r2SCAN predicts that the Ti-Ca pair (TiHf–CaHf) in monoclinic HfO₂ (P2₁/c) (remark: the host may rearrange around Ca_Hf–Ti_Hf(0)) has a (0/−2) level relative to the valence band maximum of 0.46 eV.